(Ba, Hf) co-substituted perovskite SrTiO3 (2 Ba on Sr sites and 2 Hf on Ti sites per 8 formula units), one quasi-random cell, stress-free, space group Cc, pseudocubic axes a ≤ b ≤ c / PBEsol on r²SCAN+rVV10 geometries (remark: not checked against measurements) / site-averaged aa component of the Ba Born effective charge tensor 2.71 e / mean Born charge of barium in the b direction 2.71 e / average c-axis Born charge of barium 2.76 e / site-averaged aa component of the Sr Born effective charge tensor 2.57 e / mean Born charge of strontium in the b direction 2.57 e / average c-axis Born charge of strontium 2.56 e
perovskite BaZrO3 with 1 V_Ba + 1 V_O per 8 f.u., lowest arrangement found, stress-free, space group Amm2, pseudocubic axes a ≤ b ≤ c / PBEsol on r²SCAN+rVV10 geometries (remark: not checked against measurements) / site-averaged aa component of the Ba Born effective charge tensor 2.64 e / mean Born charge of barium in the b direction 2.64 e / average c-axis Born charge of barium 2.79 e / site-averaged aa component of the Zr Born effective charge tensor 6.05 e / mean Born charge of zirconium in the b direction 6.05 e / average c-axis Born charge of zirconium 5.55 e